## monoclinic Ga₂CaO₄, start: HSE06
G₀W₀@HSE06 results
minimum direct energy gap E_g from HSE06-based G₀W₀: 6.29 eV
smallest vertical gap relative to the band gap E_g, both from HSE06-based G₀W₀: 0.00 eV

## CaSrGe (space group No. 62), start: HSE06
G₀W₀@HSE06 results
minimum direct energy gap E_g from HSE06-based G₀W₀: 1.11 eV
smallest vertical gap relative to the band gap E_g, both from HSE06-based G₀W₀: 0.02 eV

## CoSc7Br12 (space group R-3), start: HSE06
G₀W₀@HSE06 results
minimum direct energy gap E_g from HSE06-based G₀W₀: 1.06 eV
smallest vertical gap relative to the band gap E_g, both from HSE06-based G₀W₀: 0.03 eV

## In₄SbAs₃ (space group No. 215), start: HSE06
G₀W₀@HSE06 results
minimum direct energy gap E_g from HSE06-based G₀W₀: 0.20 eV
smallest vertical gap relative to the band gap E_g, both from HSE06-based G₀W₀: 0.00 eV